At the GGA-PBEsol level, RbLaSnBr6 [P312] shows a lowest optical phonon at the zone centre (negative if imaginary) of 13.77 cm⁻¹, a mean electronic relative permittivity of 3.434, a long-wavelength refractive index (mean over directions) of 1.853 and a birefringence (extraordinary less ordinary index) of -0.186.
At the r²SCAN level, PbAuAs [P3m1, no. 156] shows a lowest optical phonon at the zone centre (negative if imaginary) of 46.27 cm⁻¹.